r2SCAN+rVV10 predicts that BiMe3 adsorbed on bare Cu(111) (coverage 1.14 per nm², intact) has a d_min(Bi_ads-Cu_surf) of 2.82 Å.
r2SCAN gives the Σ17 (223)[1-10] symmetric tilt grain boundary in rock-salt HfN (remark: a lower structure may exist) a smallest distance between two Hf atoms of 2.95 Å, a minimum Hf-N distance of 2.05 Å and a smallest distance between two N atoms of 2.65 Å.
ωB97M-V//ωB97X-D3(BJ) gives the gas-phase ion-pair formation e⁻ + Ge(CH2SiMe3)Cl3 → GeCl3⁻ + CH2SiMe3⁺ (rearranged) + e⁻ (remark: not checked against measurements) a thermochemical threshold at 0 K of 5.90 eV.
transition-state theory on HSE06-D3(BJ)//r2SCAN+rVV10 gives the reaction O-H* + B2H6 → O-BH2* + BH3* + H2 (with further changes of bonds) on methylated amorphous SiO2 with 2.8 Si-CH3/nm² and 1.4 OH/nm² (model of SiOCH) (1.45 nm² cell, gas at 10 Pa) (remark: r2SCAN+rVV10 missed its lab check on sticking probabilities; one patch of a glass that a learned potential made; other bonds change too; the slab may have a lower form) a log10 of the net rate per site in s⁻¹ at 150 °C, for this reaction in the absence of competing ones of -7.8, a log10 of the net rate per site in s⁻¹ at 250 °C, for this reaction in the absence of competing ones of -6.1, a log10 of the net rate per site in s⁻¹ at 350 °C, for this reaction in the absence of competing ones of -4.9 and a log10 of the net rate per site in s⁻¹ at 450 °C, for this reaction in the absence of competing ones of -4.0.